Simulation summary

At the PET-MAD-S 1.6 (machine-learned potential) level, Au2AsSe (space group R-3m) shows a formation enthalpy of 0.12 eV per atom.

According to DFT (r2SCAN), InB4N2As3 (space group R3m) has a formation enthalpy of 0.09 eV per atom.

According to DFT (PBEsol), Ru4Rh (space group I4/m) has a formation enthalpy of 0.08 eV per atom.

At the hybrid DFT (HSE06) level, Zr8Ru3Pd (space group P4/mmm) shows a formation enthalpy of -0.54 eV per atom.